| Formula | Space group | Theory | R(450 nm) [%] | R(550 nm) [%] | R(633 nm) [%] | R(650 nm) [%] |
|---|---|---|---|---|---|---|
| orthorhombic Fe5Pt | Cmmm | r²SCAN | 52 | 58 | 57 | 57 |